{"compound": "interstitial H near the interface of Al2O3 on As-terminated In0.5Ga0.5As(001)", "system": "9.2 Å into the In0.5Ga0.5As from interface 1, the upper As-terminated (001) face of In0.5Ga0.5As against Al2O3, bonded to 1 As + 1 In at charge +1, bonded to 1 Ga at charge -1", "method": "TASK", "remark": "one site in one model; shallow levels aren't counted; its depth differs with its charge", "charge state with minimum formation energy at the In0.5Ga0.5As VBM [e]": 1, "stable charge state for the Fermi level at the In0.5Ga0.5As conduction band minimum [e]": -1}